Q: What does r2SCAN give for rhombohedral Zn2Hg2MgTe5 (space group R3m, no. 160)?
A: The volume is 32.3 Å³/atom.

Q: What does r2SCAN give for tetragonal In3MgBa (space group I4mm, no. 107)?
A: The volume is 29.7 Å³/atom.